With PET-OMat-S (machine-learned potential), we obtain for aluminum at the lead position in orthorhombic rubidium lead oxide (Rb$_{2}$PbO$_{3}$) (#36) (1 in 6) a ΔE$_{sub}$ of -3.45 eV.

With SevenNet-l3i5 (machine-learned potential), we obtain for a substitutional iron atom in fcc Ru (1 in 27) a ΔE$_{sub}$ of 0.90 eV.

With LDA, we obtain for V substituting for Pt in PtSSe (P-3m1) (1 in 8) (remark: doubtful: it includes the strain energy of another functional's geometry) a ΔE$_{sub}$ of -0.36 eV.

Calculations on tungsten at the niobium position in trigonal tantalum niobium carbide (TaNbC) (#156) (1 in 9) with MACE-MPA-0 (machine-learned potential) yield a ΔE$_{sub}$ of 0.80 eV.